Calculated properties

crystal  space group  case  theory  remark  result
hexagonal ruthenium (Ru)  No. 194  (10-11) surface, surface relaxed with 1×1 periodicity, 16.4 Å slab terminated at a 1.71 Å interplanar gap, Ru lying 1.93 Å inward of the highest surface atom  r2SCAN  -  z − z_bulk (z along the outward surface normal) 0.01 Å; in-plane shift Δr∥ from the bulk lattice site 0.01 Å; Bader effective charge Q 0.04 e; closest Ru–Ru separation 2.614 Å
Cu  Fm-3m  (311) surface, 16.2 Å slab, relaxed in the 1×1 cell, cut between atomic planes 1.08 Å apart, for the outermost Cu atom  r2SCAN  -  z − z_bulk (z along the outward surface normal) -0.11 Å; in-plane shift Δr∥ from the bulk lattice site 0.00 Å; Bader effective charge Q -0.02 e; closest Cu–Cu separation 2.441 Å
tetragonal titanium trialuminide (TiAl3)  No. 139  (110) surface, D022 structure, 16.2 Å slab, relaxed in the 1×1 cell, cut between atomic planes 1.35 Å apart, with Al outermost on one side and Ti and Al on the other, on the side cut with Al outermost, for the outermost Al atom  r2SCAN  may depend on the slab's thickness; r2SCAN probably overstates the clean faces' magnetism  z − z_bulk (z along the outward surface normal) -0.08 Å; in-plane shift Δr∥ from the bulk lattice site 0.00 Å; Bader effective charge Q -0.28 e; closest Al–Al separation 2.627 Å
TiN  Fm-3m  (311) surface, 15.3 Å slab, relaxed in the 1×1 cell, cut between atomic planes 0.64 Å apart, with N outermost on one side and Ti on the other, on the side cut with N outermost, for the Ti atom 1.55 Å below the outermost atom  r2SCAN  r2SCAN probably overstates the clean faces' magnetism  z − z_bulk (z along the outward surface normal) 0.17 Å; in-plane shift Δr∥ from the bulk lattice site 0.03 Å; Bader effective charge Q 1.96 e; minimum Ti-N distance 1.93 Å; site-resolved magnetic moment 0.00 μ_B